Simulation summary

## La2Zn2Ge (space group C2/m)
r2SCAN results
mean atomic volume: 25 Å³ per atom

## Fr2AmF6 (space group P-3m1)
r2SCAN results
formation energy from the elements: -3.3 eV atom⁻¹

## Rb3CoAg2H9 (space group R-3m)
r2SCAN results
plasma frequency: 0.76 eV
rms Fermi velocity ⟨v_F²⟩^(1/2): 1.30 ×10⁵ m/s
λ × ρ0: 133 ×10⁻¹⁶ Ω m²
lowest plasma frequency ωp: 0.60 eV
ħω_p (max): 0.83 eV
product of bulk resistivity and mean free path (ρ0λ) along the optimal axis: 120 ×10⁻¹⁶ Ω m²

## LaHf4N6 (space group Cmcm)
r2SCAN results
unscreened plasma energy of the conduction electrons: 2.96 eV
lowest unscreened intraband plasma energy over electric-field directions: 1.49 eV
first (lowest) plasmon energy: 1.53 eV
threshold photon energy ħω_ib for interband absorption: 0.65 eV
transparency window width above the plasmon energy: 0.13 eV
solar energy absorption of an opaque layer: 66 %

## CaTh(BO3)2 (space group R-3)
r2SCAN results
density-of-states mass of conduction electrons: 2.7 m0
300 K effective density of conduction-band states NC: 1.1e+20 cm⁻³
splitting between the lowest and second-lowest conduction bands: 0.28 eV
effective mass (holes): 5.0 m0
density-of-states mass md* for holes: 9.0 m0
Nv at room temperature: 6.7e+20 cm⁻³

## Nb4SiC2 (space group Cmcm)
r2SCAN results
elastic constant C11: 387 GPa
elastic constant C12: 169 GPa
elastic constant C13: 164 GPa
elastic constant C22: 328 GPa
elastic constant C23: 200 GPa
elastic constant C33: 378 GPa

## Ce4Rh4Si3 (space group C2/c)
r2SCAN results
average net Bader charge per Ce atom: 1.37 e
average net Bader charge per Rh atom: -1.16 e
average net Bader charge per Si atom: -0.29 e

## TmMoO4 (space group C2/c)
r2SCAN+U results
total magnetization excluding 4f moments: 0.00 μB per formula unit